Calculated properties

Within r²SCAN0, ordered Hg0.5Mg0.5Se (P3m1) is found to have a theoretical band gap E_g of 1.95 eV.